Formula  Symmetry  Method  Result
SrHf₂F₁₀  C2/c  r²SCAN  number of 5d electrons per hafnium atom in filled states 1.4; occupied Hf 5d band center relative to the valence band maximum -2.84 eV; number of 2p electrons per fluorine atom in filled states 5.6; occupied F 2p band center relative to the valence band maximum -1.67 eV
SrNbO2N  I4/mcm  r²SCAN  formation energy from the elements -2.49 eV atom⁻¹
PrNiB₄  I4/mmm  r²SCAN  Re ε_r at 633 nm wavelength 1.8; absorptive part ε_2 of the complex permittivity for 633 nm light 16
YFe2Si2  I4/mmm  r²SCAN  average Y Bader charge 1.68 e; average Fe Bader charge 0.04 e; average Si Bader charge -0.88 e